Simulation summary

Calculations on a hafnium–oxygen divacancy (V(Hf)–V(O)) in monoclinic HfO2 (P2_1/c) (charge -3, spin 1/2, on the O site with 3 Hf at a mean 2.08 Å, about C1 symmetry, nucleus: O with 4 Hf at 2.15 to 2.23 Å, 2.23 Å from the atom with the most spin) with r2SCAN on HSE06 geometries yield a spin density integrated over the atom's Voronoi cell of 0.012 electrons.

Calculations on the complex formed by Si-site B and O-site N (B(Si)–N(O)) in low quartz (SiO2) (charge -1, spin 1/2, about C1 symmetry, nucleus: Si with 4 O at 1.58 to 1.63 Å, 3.71 Å from the atom with the most spin) with HSE06 yield a spin density integrated over the atom's Voronoi cell of 0.002 electrons, a PAW-sphere p spin population of the atom of 0.001 electrons and a d-projected spin magnetization within the atom's PAW sphere of 0.001 electrons.

Calculations on the complex formed by F at an interstitial site and O at an interstitial site (F(i)–O(i)) in 4H-SiC (4H polytype, charge 0, spin 1/2, about Cs symmetry, nucleus: Si with 4 C at 1.85 to 1.89 Å, 1.85 Å from the atom with the most spin, mean of 2 alike) with DD-PBE0 on HSE06 geometries (remark: this charge is never the stable one) yield a spin density integrated over the atom's Voronoi cell of 0.010 electrons.

Calculations on the complex formed by a vacancy and F at an interstitial site (V(Si)–F(i)) in Si-I (charge 0, spin 1/2, about Cs symmetry, nucleus: Si with 4 Si at 2.35 to 2.36 Å, 3.74 Å from the atom with the most spin, mean of 2 alike) with PBEsol on HSE06 geometries yield a spin density integrated over the atom's Voronoi cell of 0.031 electrons.